Simulation summary

Q: What does DFT (PBE) give for orthorhombic WMo3Se2Te6 (Imm2) (+0.75% shear strain between [001] and [100])?
A: The effective mass of electrons is 0.78 m_e.

Task: estimate the optB86b-vdW result for HfTi3O8 (C2/m) (+1.5% uniaxial strain along [001], other dimensions held) (remark: doubtful).
Answer: effective mass of electrons 0.99 m_e

Task: estimate the r2SCAN meta-GGA result for orthorhombic Sc5In3N8 (Pmm2) (+0.8% uniaxial strain along [010]).
Answer: effective mass of electrons 0.38 m_e

Q: What does DFT (PBEsol) give for monoclinic SnGe3Si2N8 (Pm) (-0.5% uniaxial strain along [100])?
A: The effective mass of electrons is 0.31 m_e.

Task: estimate the optB88-vdW result for hexagonal MoSeTe (P-6m2) (P-6m2 order with 7% unlike pairs).
Answer: effective mass of electrons 0.67 m_e

Task: estimate the DFT (PBEsol) result for monoclinic HfZr3O8 (Pm) (+1.2% biaxial strain in the (001) plane) (remark: doubtful).
Answer: effective mass of electrons 1.70 m_e

Q: What does PBE+U give for monoclinic Pb3Ti2SnO9 (Pm) (-2% biaxial strain in the (001) plane) (remark: doubtful)?
A: The effective mass of electrons is 0.45 m_e.

Task: estimate the DFT-LDA result for vacancy-ordered double perovskite Cs2TeCl6 (Fm-3m) (-1% biaxial strain in the (001) plane).
Answer: effective mass of electrons 0.61 m_e

Task: estimate the DFT (PBE) result for a sheet of BiSbSe3 (+2.25% biaxial strain in its plane).
Answer: effective mass of electrons 0.11 m_e

Task: estimate the PBE+D3(BJ) result for trigonal Al4TeSeS2 (P3m1).
Answer: effective mass of electrons 0.66 m_e

Task: estimate the AM05 result for tetragonal CdSn2ZnO4 (P4mm) (on the lattice of MgSn2ZnO4).
Answer: effective mass of electrons 0.36 m_e

Task: estimate the PBE+D3 result for Cd5S4Se (R3m) (-1.6% biaxial strain in the (10-10) plane).
Answer: effective mass of electrons 0.11 m_e

Task: estimate the DFT (PBE) result for β-Zn2V2O7 (C2/m) (at 3 GPa).
Answer: effective mass of electrons 1.34 m_e

Q: What does DFT (PBEsol) give for rhombohedral MgCd2ZnS4 (R3m)?
A: The effective mass of electrons is 0.16 m_e.

Q: What does PBE+D3(BJ) give for tetragonal CdPb4Se5 (I-4m2)?
A: The effective mass of electrons is 0.59 m_e.

Task: estimate the DFT-LDA result for Ti2Si3C5 (P3m1) (+1.6% uniaxial strain along [1-100]).
Answer: effective mass of electrons 0.84 m_e